Calculations on monoclinic Be2LiF5 (P2_1, no. 4) with r²SCAN, of the electrons alone, at long wavelengths yield a refr. index of 1.338 and an optical anisotropy Δn of 0.001.
With r2SCAN, we obtain for hexagonal GaMgLi (P6_3/mmc, no. 194) a calculated band gap of 0.00 eV.
Calculations on cubic TlPd3H (Pm-3m, no. 221) with PBEsol, Reuss's bound at 300 K yield a PBEsol Reuss bulk modulus KR at 300 K of 151 GPa.
With r2SCAN, we obtain for monoclinic Ge2P2S6 (C2/m, no. 12) a high-frequency dielectric constant ε∞ (r2SCAN) of 7.64.
With r²SCAN+rVV10, we obtain for rhombohedral KSeCN (R3m, no. 160) an ε(0) of 9.3.
Calculations on tetragonal RuLaN2 (P4/mmm, no. 123) with anisotropic Eliashberg theory in PBEsol yield an anisotropic Eliashberg Tc of 4.1 K.
Calculations on rhombohedral ThCa2Sb2I2 (R-3m, no. 166) (carriers: electrons) with HSE06 with spin-orbit coupling where it matters yield an electron effective mass of 0.45 m_e.
Calculations on Lu2NbRu2Ir (P4/mmm) with PBEsol yield a density ρ of 13.54 g/cc and a density of states at the Fermi level of 0.39 per eV per atom.